DFT results

molybdenum in Im-3m, cubic, defect pair of ruthenium and off-center fluorine, each replacing one molybdenum atom,, 3.30 Å pair in a 108-site cell, parent sites 3.15 Å apart, 2 host atoms common to both first shells, F–Mo coordination number 5
functional: r²SCAN
nearest F–Mo separation: 2.19 Å
off-centre shift of fluorine relative to its lattice site: 1.03 Å